First-principles data

| formula | symmetry | case | functional | remark | result |
|---|---|---|---|---|---|
| In3Ga4BSb8 | P3m1 | -1.2% uniaxial strain along [11-20] | DFT (PBEsol) | - | volume 29.1 Å³/atom |
| ScZnBi | I4/mmm | - | DFT (PBEsol) | - | density of states within about 0.2 eV of the Fermi level 0.760 states/eV per atom |
| InAl₅P₂As₄ | P3m1 | - | r2SCAN+D3(BJ) | - | mean electron mass 0.35 m_e |
| ordered Mg₀.₅Zn₀.₅Se₀.₂₅Te₀.₇₅ | P4̄m2 | - | evGW0@PBEsol | - | onset of strong absorption (10 per μm) 3.512 eV; reflectance at 589 nm 18.92 %; refractive index at 589 nm 2.539; extinction coefficient at 589 nm 0.000; refractive index at 193 nm 2.179; extinction coefficient at 193 nm 2.232 |
| Pd2AlGe | P21/c | - | hybrid DFT (HSE06) | - | energy of formation -0.76 eV/atom |
| Y₂FeC | Immm | spins alternating (110) planes | DFT (r2SCAN) | - | net moment 0.00 μB/atom |
| L12 Ni₃Ge | - | at 9 GPa | DFT (PBEsol) | - | calculated band gap 0.00 eV |
| TaGe₂ | P4/nmm | - | DFT (r2SCAN) | - | transverse speed of sound in a polycrystal 3.184 km/s; elastic Debye temperature 408.7 K |
| NbWMo₂Se₈ | Imm2 | - | TM | - | density of states within about 0.4 eV of the Fermi level 0.279 states/eV per atom |
| Mn6CAs2 | P-31m | at 10 GPa | hybrid DFT (HSE06) | doubtful | volume 14.6 Å³/atom |
| Sr₂LuFeO₆ | Fm3̄m | +2% biaxial strain in the (001) plane | hybrid DFT (HSE06) | not the ground state | calculated band gap 1.40 eV |
| ordered Ga₀.₂₅Al₀.₇₅Sb₀.₂₅As₀.₇₅ | P3m1 | - | PET-OMat-S (machine-learned potential) | - | shear modulus (Hill average) 33.20 GPa; Young's modulus (Hill average) 83.66 GPa; elastic constant C11 103.2 GPa; elastic constant C12 37.10 GPa; elastic constant C13 29.66 GPa; elastic constant C33 124.3 GPa |